Computed values

compound, space group, case, theory, trapping energy [eV], level below conduction band [eV], distortion energy [eV]
SrBi6O4(PO4)4, "P-1, triclinic", small electron polaron, r²SCAN, 0.78, 1.96, 1.18